Calculated properties

Q: What does ωB97M-V//r²SCAN+rVV10 give for Si2Cl6 adsorbed at the fluorinated (0001) face of α-Al2O3, 15.3 bridging F per square nanometre (intact molecule, surface coverage 0.73 nm^-2) (remark: not checked against measurements)?
A: The adsorption energy (negative if bound) is -0.47 eV.